Formula  Symmetry  Case  Functional  Remark  Result
ordered Cd0.2Zn0.8Te  R-3m  -  HSE06  doubtful  electronic DOS in a window of about ±0.2 eV centered on the Fermi energy 0.319 states/eV per atom
TaRu4Au  F-43m  -  PBEsol  without LO-TO splitting  top zone-centre optical mode 353 cm⁻¹
Ba2UNiO6  Fm-3m  -  r2SCAN  -  Voigt-Reuss-Hill Poisson ratio ν_VRH 0.299; longitudinal acoustic velocity (polycrystalline average) 5.160 km s⁻¹; transverse elastic wave velocity in the polycrystal 2.764 km s⁻¹; Debye temperature Θ_D from the average sound velocity 377.3 K
Pb3Cd2S5  I4/mmm  -1.5% isotropic strain within the (100) plane  HSE06  -  cell volume per atom 24 Å³ per atom
Ti2WB2  P4/mbm  -  PBEsol  -  electronic DOS in a window of about ±0.2 eV centered on the Fermi energy 0.431 states/eV per atom; isotropic shear modulus μ (Hill approximation) 178.9 GPa; aggregate Young's modulus Y (VRH) 431.4 GPa; elastic modulus C11 507.1 GPa; elastic modulus C12 128.0 GPa; elastic modulus C13 129.4 GPa
HfTaNbN3  P3m1  -  MS2  -  enthalpy of formation -1.2 eV/atom
MgZn6S6Se  R3m  +1% isotropic strain within the (0001) plane  r2SCAN  -  CBM effective mass 0.19 m0
Ga5N2P2As  Imm2  +2% strain along [010], no Poisson relaxation  PBEsol  -  strain energy E_s 4.020 meV per atom; σ_uniaxial (tensile > 0) 3.857 GPa